Simulation summary

## orthorhombic Li2MgGeO4 (Pnma)
DFT (r2SCAN) results
total magnetic moment per atom: 0.00 μB/atom

## orthorhombic ordered W0.5Mo0.5C (Imm2)
DFT (r2SCAN) results
ρ_calc: 12.15 g/cc
decomposition energy (negative if stable): 1 meV/atom
cohesive energy per atom: 7.37 eV atom⁻¹
D(EF): 0.17 per eV per atom

## TmGaO3 (P63cm)
DFT (r2SCAN) results
remark: 4f levels left out
computed direct band gap: 3.73 eV

## Si: silicon with 2 Si removed, in charge state +1, structure 0b5662
PBEsol results
energy difference ΔE with respect to the starting configuration: -1.20 eV

## Pa3Ta (Pm-3m), (100) surface
DFT-PBE results
E_surf: 1.62 J/m^2

## tetragonal YZnAs2 (P4/nmm)
DFT (r2SCAN) results
ρ_calc: 6.30 g/cc
cohesive energy per atom: 3.63 eV atom⁻¹
D(EF): 0.452 per eV per atom

## ReTeSe (P-1)
r2SCAN+rVV10 results
average volume per atom: 23.6 Å^3/atom

## LaPtP (I41md), (110) surface
r2SCAN+rVV10 results
electron work function: 3.39 eV